DFT results

We ran HSE06 on O on N's site in a stack of monoclinic HfO2(010) between TiN(001) electrodes with 3.7 more O per nm² (depth in electrode 4.2 Å (from interface 1), coordination 6 Ti, sheet density 9.4×10¹³ cm⁻²) (remark: one site in one model; not checked against measurements) and found that its formation energy with the electron reservoir at the electrode Fermi level and O₂ and N₂ molecules as the atomic reservoirs is -1.35 eV.